RPBE//rev-vdW-DF2 gives the reaction Mo(CH2CHCH2)Cp(CO)2* → Mo(CH2CHCH)Cp(CO)2* + H* on Mo(110) precovered with 9.1 CO per nm² (A = 1.75 nm²) (remark: any barrier to entering the layer is left out) an energy of the transition state relative to the gas-phase reactant of 1.79 eV.
optB88-vdW//rev-vdW-DF2 predicts that the surface reaction AlH(CH3)2_ad → Al(CH3)2_ad + H_ad on Al-terminated Al3Ta(110) in the presence of 8.6 coadsorbed Cl per nm² (A = 1.4 nm²) (remark: the same calculation in rev-vdW-DF2 missed its lab check on clean surfaces' barriers; the layer has a lower arrangement that the search missed; the surface itself rearranges; counts from the reactant's rearranged layer; may include a further rebuilding of the surface; the barrier may be too low, as DFT didn't follow the whole path) has an energy of the transition state relative to the gas-phase reactant of -0.99 eV.
RPBE//rev-vdW-DF2 gives the dissociation of adsorbed CH3CH(CH3)OH into adsorbed CH3CH(CH2)OH and H on F-precovered Ru(0001) (11.8 F atoms per nm²) (A = 1.02 nm²) (remark: the barrier may be too high, as the path starts above the reactants' lowest state; any barrier to entering the layer is left out) an energy of the transition state relative to the gas-phase reactant of 1.68 eV.
rev-vdW-DF2 gives CH3CH(CH3)OH* dissociating to CH3C(CH3)OH* + H* on Ir(111) at 2.5 Me-amd/nm² (1.61 nm² cell, Me-amd: N,N'-dimethylacetamidinate) (remark: this method missed its lab check on clean surfaces' barriers; any barrier to entering the layer is left out) an energy of the transition state relative to the gas-phase reactant of 0.23 eV.
r2SCAN+rVV10//rev-vdW-DF2 gives the reaction RhCl(PF3)2* → RhCl(PF3)* + PF3* on Rh(211) precovered with 7.9 CH3 per nm² (1.78 nm² cell) (remark: the same calculation in rev-vdW-DF2 missed its lab check on clean surfaces' barriers; the layer rearranges into a higher form than its reference, and a lower one may exist; the search may have missed a lower arrangement of the layer; only an estimate, as no saddle converged; the slab's lower magnetic state isn't used) an energy of the transition state relative to the gas-phase reactant of -1.49 eV.
r2SCAN+rVV10//rev-vdW-DF2 gives I loss from SiI2* to give SiI* and I* on the Si-terminated (10-12) facet of TaSi2 already carrying 15.7 Si adatoms per nm² (A = 1.53 nm²) (remark: the same calculation in rev-vdW-DF2 missed its lab check on clean surfaces' barriers; the barrier may be too high, as the path starts above the reactants' lowest state; counts from the reactant's rearranged layer; the top may be too high, as its layer is in a higher form than the reactant's; the layer is metastable) an energy of the transition state relative to the gas-phase reactant of -2.37 eV.
r2SCAN+rVV10//rev-vdW-DF2 predicts that CoH(PF3)4* dissociation to Co(PF3)4* and H* on the Co/Si-terminated CoSi(100) surface at a preadsorbed CH3 coverage of 5.1 nm⁻² (A = 1.56 nm²) (remark: the same calculation in rev-vdW-DF2 missed its lab check on clean surfaces' barriers; the barrier may be too high, as the path starts above the reactants' lowest state; the slab's lower magnetic state isn't used) has an energy of the transition state relative to the gas-phase reactant of 0.48 eV.
rev-vdW-DF2 gives the elementary step MoF5* → MoF4* + F* on the F-precovered (14.8 per nm²) Si-terminated Mo3Si(110) surface (A = 1.35 nm²) (remark: this method missed its lab check on clean surfaces' barriers; the layer has a lower arrangement that the search missed; the surface itself rearranges; the layer rearranges into a higher form than its reference, and a lower one may exist; may include a further rebuilding of the surface; only an estimate, as no saddle converged) an energy of the transition state relative to the gas-phase reactant of 0.89 eV.
RPBE//rev-vdW-DF2 predicts that the reaction AlH3(N(CH3)3)* → AlH2(N(CH3)3)* + H* on Al/Sc-terminated Al3Sc(111) precovered with 2.5 Me-amd per nm² (2.03 nm² cell, Me-amd: N,N'-dimethylacetamidinate) (remark: the layer rearranges into a higher form than its reference, and a lower one may exist) has an energy of the transition state relative to the gas-phase reactant of 0.31 eV.
r2SCAN+rVV10//rev-vdW-DF2 predicts that SiH2Cl2* dissociation to SiH2Cl* and Cl* on the Ni/Si-terminated NiSi(111) surface at a preadsorbed CH2CHCH2 coverage of 1.7 nm⁻² (A = 1.16 nm²) (remark: the same calculation in rev-vdW-DF2 missed its lab check on clean surfaces' barriers; any barrier to entering the layer is left out; the saddle is mainly another motion than the bond's breaking) has an energy of the transition state relative to the gas-phase reactant of -0.44 eV.
rev-vdW-DF2 predicts that the reaction Mo(C6H6)2* → Mo(C6H6)* + C6H6* on Si-terminated tetragonal MoSi2(112) precovered with 1.2 C6H6 per nm² (A = 1.65 nm²) (remark: this method missed its lab check on clean surfaces' barriers; the path may rise further; any barrier to entering the layer is left out; only an estimate, as no saddle converged) has an energy of the transition state relative to the gas-phase reactant of -0.99 eV.
rev-vdW-DF2 gives the reaction SiH3N(CH3)2* → N(CH3)2* + SiH3* on Si-terminated PtSi(011) (axes b < a < c) precovered with 3.8 N(CH3)2 per nm² (A = 1.58 nm²) (remark: this method missed its lab check on clean surfaces' barriers; any barrier to entering the layer is left out) an energy of the transition state relative to the gas-phase reactant of 0.08 eV.
RPBE//rev-vdW-DF2 predicts that ethylcyclopentadienyl elimination from surface-bound Al(CH$_3$CH(CH$_2$)CH$_3$)2(EtCp) to Al(CH$_3$CH(CH$_2$)CH$_3$)2* + EtCp* on the Al/Ru-terminated (110) surface of RuAl has an energy of the transition state relative to the gas-phase reactant of -0.40 eV.